Calculated properties

HSE06 run on monoclinic HfO2 (P21/c), substitutional vanadium on the Hf site, charge -1, spin 1, about C1 symmetry, nucleus: Hf with 7 O at 2.07 to 2.26 Å, 3.39 Å from the atom with the most spin, mean of 2 alike (remark: hardly checked against measurements for such a metal; the isotropic part lacks core polarization) finished: principal component of A(¹⁷⁷Hf) with the smallest absolute value = 3.14 MHz, ¹⁷⁷Hf principal hyperfine coupling constant (middle by magnitude) = 3.36 MHz, ¹⁷⁷Hf A-tensor eigenvalue of largest magnitude = 3.74 MHz
LC-ωPBE-D3(BJ)/SMD//B3LYP-D4 run on oxidation of the germanium model compound Ge(GeH3)2(OH)–GeH3 at its Ge–Ge bond by the ClO⁻ anion in water, 3 additional explicit water molecules, 1 M etchant, single-step oxidation (remark: this method missed its lab check; only the oxidant's O transfer was searched, and its Cl transfer may be much faster; ωB97M-V's barriers for Ge and SiGe are far above those from measured etch rates) finished: largest free energy barrier at 25 °C measured from the reactants or any preceding minimum = 113.3 kJ/mol, common logarithm of the transition-state theory (TST) rate per bond per second in 1 molar etchant at 25 °C = -7.1
HSE06 run on As vacancy close to the In0.5Ga0.5As(110)/Al2O3 interface, 9.1 Å deep in In0.5Ga0.5As, measured from interface 2 (lower (110) face of In0.5Ga0.5As against Al2O3), 2 Ga + 2 In neighbours (remark: one site in one model) finished: total spin moment in charge state +3 = 0.00 μ_B, shortest Ga–In separation across the vacancy, charge state +3 = 5.06 Å
DD-PBE0 run on fluorine substituting for oxygen in amorphous indium gallium zinc oxide (In:Ga:Zn = 2:3:1), O site originally coordinated by three In atoms at 2.05, 2.08 and 2.11 Å (remark: a learned potential made the glass; not checked against measurements; one site in one model) finished: Fermi level, counted upwards from the conduction band minimum, at which the ion takes two electrons and parts into a neutral O vacancy and a distant ion (charge +1) = 0.05 eV
RPBE on r2SCAN geometries run on RuSi (Pm-3m), Cr impurity, Δμi ≤ 0 and vacancy E_f ≥ 0 as the only bounds on the rich limits, no limits from other compounds (remark: not checked against measurements; this route is in doubt) finished: activation energy for interstitial diffusion at equilibrium under Ru-rich conditions, referenced to the most stable site = 6.25 eV, activation energy for interstitial diffusion at equilibrium under Si-rich conditions, referenced to the most stable site = 6.72 eV
r2SCAN ΔSCF run on HfZrO4 (Pc), C-La pair (C_{O}–La_{Zr}), polar orthorhombic phase, Hf and Zr in alternate (001) planes, charge +1, on the O site with 2 Hf at 2.13 to 2.25 Å and 2 Zr at 2.13 to 2.26 Å, atom: O with 1 C at 1.52 Å, 2 Hf at 2.16 to 2.33 Å and 2 Zr at 2.32 to 2.80 Å, 1.5 Å from the defect (remark: such values missed their lab check) finished: ΔEB(O 1s) relative to the same site in the perfect lattice = 1.58 eV, O 1s BE shift referenced to the mean over O sites in the pristine host = 1.80 eV, initial-state contribution to the O 1s core-level shift relative to the same site in the perfect crystal = 1.69 eV, ΔEB(O 1s) due to final-state effects (vs. the same site in the pristine host) = -0.11 eV
PBEsol run on W (Im-3m), kink in the [1-11]-directed step bounding the (110) terrace, W atom with coordination number 9 (cutoff 3.28 Å) on the unreconstructed (15 10 -3) vicinal surface, kink spacing 10.0 Å, terrace width 8.8 Å finished: outward displacement from the bulk position normal to the vicinal surface = -0.15 Å, average change from bulk in the lengths of bonds to neighboring atoms = -2.0 %, mean energy of the filled d states (EF set to zero) = -2.28 eV
r2SCAN molecular dynamics run on AlF3, recoiling F atom, α-AlF3 structure, bonded to 2 Al, 176-atom cell at 0 K, kicked about 3° off [10-10], 49° from pointing at a bonded neighbour, on a line that passes 0.3 Å from the F atom 5.0 Å ahead finished: maximum kinetic energy of any atom other than the PKA at a recoil energy of 29.7 eV = 11.7 eV
HSE06 on r2SCAN geometries run on extra Sn atom in organosilicate glass (SiCOH) with one methyl group to each Si, Fermi energy at midgap (remark: not checked against measurements; the glass is a bond-switching model; a higher charge may be more stable; no lower charge was tried) finished: stable charge state q = 0.00 e
r2SCAN with a full core hole run on amorphous Ga-Zn-O with Ga:Zn = 1:2, O atom (neighbours Zn at 1.97 Å (which has 4 O), Zn at 1.97 Å (4 O), Zn at 1.98 Å (4 O), Zn at 2.25 Å (4 O); 2.31 Å from the defect) at an O vacancy (charge 0; the missing O was bonded to 4 Zn; nearest metals Zn at 1.7 Å, Zn at 1.8 Å, Zn at 2.0 Å, Zn at 3.1 Å and Zn at 3.3 Å), broadening = 1 eV, energy calibrated to expt. ZnO peak (remark: such values missed their lab check; a learned potential made the glass) finished: O K-edge absorption threshold (taken at a cross-section of 0.25 Mb) = 531.39 eV, O K-edge absorption centroid position in the 528–548 eV window = 538.28 eV, X-ray absorption peak energy Ep (O K edge, 1st of 2 peaks) = 535.5 eV, E_peak (O K-edge XAS, 2nd of 2 peaks) = 542.3 eV
DD-PBE0 on HSE06 geometries run on hexagonal GaN, Fe-Be pair (Fe_{Ga}–Be_{i}), charge +2, spin 5/2, about Cs symmetry, nucleus: Ga with 4 N at 1.93 to 1.95 Å, 3.21 Å from the atom with the most spin, mean of 2 alike (remark: the isotropic part lacks core polarization) finished: ⁶⁹Ga isotropic hyperfine coupling = 7.41 MHz, dipolar hyperfine coupling T(⁶⁹Ga) (A∥ = A_iso + 2T) = 1.19 MHz
harmonic transition-state theory on r2SCAN+rVV10//rev-vdW-DF2 run on reaction Ir(EtCp)(cod)* → Ir(cyclo[CCH2CH2CHCHCH2CH2CH])(EtCp)* + H* on Ir(211) precovered with 7.7 CO per nm², 1.82 nm² cell, cod: 1,5-cyclooctadiene (remark: the same calculation in rev-vdW-DF2 missed its lab check on clean surfaces' barriers; the barrier may be too high, as the path starts above the reactants' lowest state; may be too fast, as any rise to the separated fragments isn't counted) finished: 200 °C forward rate constant, log10(k/s⁻¹) = -4.0, 300 °C forward rate constant, log10(k/s⁻¹) = -1.1, 400 °C forward rate constant, log10(k/s⁻¹) = 0.9
RPBE on rescaled r2SCAN geometries run on Al2Sc (Fd-3m), free-standing (110) nanofilm (thickness 0.62 nm), conduction along [1-10] at 300 K, 5 layers of atoms, each face ending in aluminum (remark: not checked against measurements; functionals differ widely on its moments) finished: ballistic conductance per unit width = 4.96 G₀/nm, area-specific ballistic conductance G_bal/A = 0.609 ×10¹⁵ S/m², conductance per unit cross section relative to bulk in the ballistic limit = 1.14, conductivity relative to bulk at the same constant relaxation time = 1.10
PBEsol + harmonic transition-state theory on rescaled r2SCAN geometries and vibrations run on VSi2 (P6222), S_{i} migration, S takes an Si lattice site and ejects that atom along the path, in the (001) plane along its fastest direction, under 1 bar of S2 gas, ideal dilute solution with no compound formed (remark: not checked against measurements; an unconverged hop may be higher; reaching this path from the most stable site may cost more) finished: log10 P (permeability in atoms/m/s, T = 100 °C) = -46.7, log10 P (permeability in atoms/m/s, T = 400 °C) = -18.4, log10 P (permeability in atoms/m/s, T = 800 °C) = -5.3
PBEsol ΔSCF on r2SCAN+rVV10 geometries run on OH-covered β-Ga2O3(010) (terminal hydroxyl density 5.8 nm⁻², bridging hydroxyl density 5.8 nm⁻²), C atom (in C4H10Ga; bonded to 2 H, C and Ga; C-C 1.53 Å, C-Ga 1.99 Å) of the adsorbed product of the step O-H* + GaEt3 → O-GaEt2* + C2H6, adsorption density 0.73 nm⁻² (remark: not checked against measurements; the product may have lower forms) finished: C 1s core-level shift vs. C bonded to 2 H, C and Ga in gas-phase GaEt3 = -0.52 eV
LC-ωPBE-D3(BJ)/SMD//B3LYP-D4 run on aqueous Si(NH2)3-NHBH2 + HF reaction (Si–N cleavage, SiBN cluster model), 3 additional explicit water molecules, 1 M etchant, associative mechanism (remark: this method missed its lab check; the change with temperature is unreliable; probably overstates the barrier, as another protonated group would leave first; ωB97M-V's Si-N barriers are far below those from measured etch rates) finished: common logarithm of the transition-state theory (TST) rate per bond per second in 1 molar etchant at 80 °C = -0.6
r2SCAN ΔSCF on r2SCAN+rVV10 geometries run on amorphous SiO2 with 4.1 OH per nm², surface O atom (bonded to Si, and to Si of the adsorbate; 0.4 Å below the adsorbate-free surface's top heavy atom) beside the adsorbed product of the step O-SiH2(NEt2)* → O-SiH2(NHEt)* + CH2=CH2 (earlier: SiH2(NEt2)2 binds at O-H and loses NEt2 as HNEt2), coverage 0.69 per nm² (remark: its lab check passed, but had no case like this; one small patch, and a learned potential made the glass; the surface is metastable, as it has a lower form; the product may have lower forms) finished: EB(O 1s) (adsorbate-free surface E_vac = 0, calibrated to one experimental line) = 538.11 eV, O 1s binding energy shift relative to the substrate peak = -0.09 eV, O 1s BE shift from the substrate line (initial-state part only) = -0.20 eV, final-state contribution to the O 1s core-level shift relative to the substrate peak = 0.11 eV
r2SCAN + transition-state theory run on Cl at an interstitial site in a-InGaZnO4, averaged across sites (remark: a learned potential made the glass; not checked against measurements; a lower hop is often missed; one hop doesn't show how mobile it is) finished: log10 of the lowest-barrier Cl jump rate, s⁻¹, charge state -1, T = 100 °C = -3.5, log10 of the lowest-barrier Cl jump rate, s⁻¹, charge state -1, T = 250 °C = 1.2, log10 of the lowest-barrier Cl jump rate, s⁻¹, charge state -1, T = 400 °C = 3.7
r2SCAN molecular dynamics run on adsorbate-free MgO(100), one impact of a neutral 25 eV H atom, at normal incidence onto a 0 K slab, trajectory passing 1.09 Å from O and 1.11 Å from Mg, both at the top, depths measured from the host's highest atom, positive downward, negative above (remark: one trajectory, not a mean) finished: nearest-neighbor distance dNN of the projectile at 5.8 fs = 1.07 Å, nearest-neighbor distance dNN of the projectile at 6.7 fs = 1.12 Å, nearest-neighbor distance dNN of the projectile at 13.2 fs = 1.61 Å, nearest-neighbor distance dNN of the projectile at 18.4 fs = 0.80 Å, nearest-neighbor distance dNN of the projectile at 20.2 fs = 1.24 Å, nearest-neighbor distance dNN of the projectile at 27.8 fs = 1.48 Å
r2SCAN ΔSCF on r2SCAN+rVV10 geometries run on pristine molybdenum (110) substrate, C atom (bonded to 2 H and 2 C; C-C 1.53 to 1.54 Å) of intact adsorbed BuPO3H2, adsorption density 0.65 nm⁻² (remark: its lab check passed, but had no case like this) finished: binding energy of the C 1s photoemission line (zero at the Fermi level, calibrated using one measured line) = 285.83 eV
HISS run on bixbyite In2O3, substitutional As on the O site (As_{O}), total spin moment of 1 μB in the +4 charge state and 0 μB in the +3 charge state (remark: it has rearranged away from the named sites; one charge is never the lowest (negative U); from an extrapolated curve; such barriers missed their lab check, and real ones can be far lower) finished: classical barrier to electron trapping by the defect in charge state +4, from configuration-coordinate curves = 0.06 eV
r2SCAN run on amorphous In-Ga-O with In:Ga = 3:1, O atom (bonded to 3 In; 3.42 Å from the defect) at interstitial H (charge -1; as a hydroxyl; nearest metals Ga at 2.7 Å, Ga at 2.7 Å, In at 2.8 Å, In at 2.8 Å and Ga at 3.2 Å) (remark: such values missed their lab check; a learned potential made the glass; metals trap two of the electrons, and in HSE06 such forms are almost never as stable as charge +1; includes a lasting rearrangement of the glass) finished: ¹⁷O NMR quadrupolar coupling parameter C_Q = 4.35 MHz, EFG tensor asymmetry = 0.33
r2SCAN+rVV10 run on clean AlAs(001)-c(4×4)β, reaction HCl(g) → Cl* + H* (dissociative adsorption) at the two atoms of one dimer (bare As and bare As), the dimer is the middle one of its block, 1.28 nm² cell (remark: not checked against measurements) finished: energy of adsorption of the unreacted species (exothermic taken as negative) = -0.20 eV, product energy relative to the isolated reactants = 0.51 eV
PBEsol ΔSCF on r2SCAN+rVV10 geometries run on clean NiSi(010) (Pnma setting, b the shortest axis), S atom (in C4H9S; bonded to C, and to 2 Si of the surface) of reacted BuSH (split into C4H9S (on Si) and H (on Si)), adsorption density 0.89 nm⁻² (remark: not checked against measurements; the thin slab distorts; the surface is metastable, as it has a lower form; other products may be lower) finished: core-level S 2p3/2 binding-energy shift (relative to S bonded to H and C in gaseous BuSH, after adding the adsorbate-free surface's work function) = -1.56 eV